Q: What does DFT-HSE06 give for a Ta interstitial in rutile TiO₂ (with the pure elements as reservoirs) (remark: a lower state may be missing; an unsure finite-size correction; the guest may have taken a host atom's site; a hybrid suits this metal reservoir poorly; not checked against measurements)?
A: The formation energy (EF = Eg/2) is -7.44 eV, the preferred defect charge q with the electron chemical potential at mid-gap is 5 e and the E_f(q = +5, EF = E_VBM) is -15.96 eV.

Task: estimate the LAK on r2SCAN geometries result for an O atom (bonded to 2 In and 2 Zn; 3.56 Å from the defect) at an O vacancy (charge +2; the missing O was bonded to 3 In and 1 Zn; nearest metals In at 2.3 Å, In at 2.7 Å, Zn at 2.7 Å, In at 2.8 Å and In at 3.4 Å) in amorphous mixed oxide of indium, gallium and zinc in the atomic proportions 5:1:3 (remark: such values missed their lab check; a learned potential made the glass; includes a lasting rearrangement of the glass).
Answer: NQCC C_Q for ¹⁷O -2.01 MHz

Task: estimate the transition-state theory on r2SCAN+rVV10 result for the reaction Al-O + H2O → Al-OH + H-O of one molecule with one Al-O bond in amorphous-phase MgAl₂O₄ (at one 1.83 Å bond picked for a low transition state, with the attacked Al bonded to 4 O, and the leaving O to 3 Al at angles of 112° and 131° to the bond) (remark: not checked against measurements; a learned potential made the glass; other bonds change too; may be several orders of magnitude too high; the search is unsure in glasses with a metal; includes a lasting rearrangement of the glass; no tunnelling or back reaction).
Answer: log10 of the reaction rate per bond in s⁻¹ at 25 °C, in equilibrium with the gas at 1 bar 6.0

Q: What does r2SCAN+rVV10 give for the reaction Si-H* + SiH4 → Si-SiH3* + H2 on Si₀.₅Ge₀.₅(100)-(2×1) slab with one H adsorbed on each atom of the surface dimers (1.22 nm² cell) (remark: not checked against measurements; one random arrangement of the alloy; other bonds change too)?
A: The energy of the adsorbed products relative to the separated reactants is -0.19 eV, the reaction energy between isolated reactants and isolated products is -0.17 eV and the energy required to desorb the gaseous product is 0.02 eV.